First-principles data

[RPBE//rev-vdW-DF2] reaction Ru(C6H6)(tmm)* → Ru(C6H6)* + tmm* on Ru(0001), tmm: trimethylenemethane (remark: this method puts whole depositions too far uphill): ΔEr (each adsorbed species calculated separately) = -2.55 eV
[r2SCAN+rVV10] W(110) with 0.9×10¹⁴ cm⁻² Br adsorbed on the terrace, etch step *W + *Br → WBr(g) (the W is an adatom, and takes Br from the terrace), simulation cell with a 1.13 nm² cross-section parallel to the surface (remark: not checked against measurements; the open-shell product is less sure): E_rxn to the isolated products = 7.32 eV, E_des(product) = 6.96 eV, desorption energy of the gaseous product relative to its most stable adsorbed state found = 7.14 eV
[r2SCAN+rVV10] amorphous organosilicate dielectric (SiCOH) averaging 0.67 methyl groups per silicon atom (simulated as Si27C18O45H54), reaction Si-O + HBr → Si-Br + H-O of one molecule with one Si-O bond, for one representative 1.62 Å Si–O bond, attacked Si coordinated by 3 O and 1 C, leaving O by 2 Si, Si–O–Si angle 150° (remark: this method missed its lab check on reaction energies; the glass is a bond-switching model): energy of the product minus that of the free molecule plus the empty glass = 0.60 eV
[optB88-vdW//rev-vdW-DF2] SiH3I(ads) → SiH2I(ads) + H(ads) on Si-terminated CoSi2(111) (remark: not checked against measurements): ΔEr (each adsorbed species calculated separately) = -0.95 eV
[rev-vdW-DF2] surface reaction Al(CH3CH(CH2)CH3)Cl2(ads) → Al(CH3CH(CH2)CH3)Cl(ads) + Cl(ads) on Al3Sc(111) with Al/Sc termination (remark: this method puts whole depositions too far uphill): ΔEr (each adsorbed species calculated separately) = -0.20 eV
[HSE06-D3(BJ)//r2SCAN+rVV10 with a ωB97M-V cluster correction] Si(111), with one H on each top Si atom, etch step (*Si)3Si• + SF4(g) → (*Si)3SiF + SF3(g) (the dangling bond taking F from SF4), 1.15 nm² cell (remark: not checked against measurements; its electronic state is in doubt): reaction energy from separated reactants to adsorbed products = -1.95 eV
[optB88-vdW//rev-vdW-DF2] AlHI(ads) → AlH(ads) + I(ads) on Al-terminated Al3Ta(110) (remark: this method puts whole depositions too far uphill): ΔEr (each adsorbed species calculated separately) = 0.33 eV
[RPBE//r2SCAN+rVV10] bare Ta(110), reaction MoOCl4 → MoOCl3* + Cl*, 1.23 nm² cell (remark: not checked against measurements; other bonds change too): reaction energy with the products still adsorbed and the surface annealed, referenced to the separated reactants = -6.36 eV